First-principles data

Calculations on Sc$_3$AuSi$_3$ (space group C2/m, no. 12) with r2SCAN yield a free-carrier plasma frequency of 2.14 eV, a Fermi velocity v$_F$ (rms) of 2.76 ×10⁵ m/s, an interconnect figure of merit ρλ of 32.4 ×10⁻¹⁶ Ω m², a smallest principal plasma frequency of 1.87 eV, a ħω_p (max) of 2.60 eV and an electrical resistivity times electron mean free path (ρ·λ) for transport along the best axis of 21.7 ×10⁻¹⁶ Ω m².
Calculations on NiCu$_4$Zn$_3$ (space group Immm, no. 71) with r2SCAN yield a free-carrier plasma frequency of 7.04 eV, a Fermi velocity v$_F$ (rms) of 9.42 ×10⁵ m/s, an interconnect figure of merit ρλ of 9.60 ×10⁻¹⁶ Ω m², a smallest principal plasma frequency of 5.96 eV, a ħω_p (max) of 7.85 eV and an electrical resistivity times electron mean free path (ρ·λ) for transport along the best axis of 7.97 ×10⁻¹⁶ Ω m².